First-principles data

Within HSE06, BiHgBaRb (F-43m) is found to have a formation energy from the elements of -0.7 eV atom⁻¹.
Within PET-MAD-S 1.6 (machine-learned potential), ScSe₅ (Cmcm) (remark: doubtful: it includes the strain energy of another functional's geometry) is found to have a formation energy from the elements of -0.7 eV atom⁻¹.
Within LAK, BSi2As (I-42d) (remark: doubtful: it includes the strain energy of another functional's geometry) is found to have a formation energy from the elements of 0.0 eV atom⁻¹.
An isolated sheet of Bi₅SbS₂Te₇ (Cm) (1 layer thick) was studied in vdW-DF2 (remark: doubtful: it includes the strain energy of another functional's geometry), where its formation energy from the elements equals -0.1 eV atom⁻¹.
Within PBEsol, GaNi₂Hf₂Sb (I-42d) is found to have a formation energy from the elements of -0.7 eV atom⁻¹.
Within LDA, RhAsS (Pca2₁) (remark: doubtful: it includes the strain energy of another functional's geometry) is found to have a formation energy from the elements of -0.8 eV atom⁻¹.
Within PET-MAD-S 1.6 (machine-learned potential), Ru₃GeSi₂ (P4/mmm) is found to have a formation energy from the elements of -0.5 eV atom⁻¹.
Within PBEsol, Ba5SeS3Te (Imm2) is found to have a formation energy from the elements of -2.0 eV atom⁻¹.